Cd4SrBaAs4 in P-3m1, at 1 GPa by r2SCAN => relative change in volume ΔV/V0 -1.848 %
Ga3Sc2YN6 in P3m1, at 6 GPa by PBEsol => relative change in volume ΔV/V0 -2.713 %
TaNbC2 in R-3m, at 3 GPa by PBEsol => relative change in volume ΔV/V0 -0.881 %
TiFeLa2O6 in P4/mmm, at 1.5 GPa by PBE => relative change in volume ΔV/V0 -0.932 %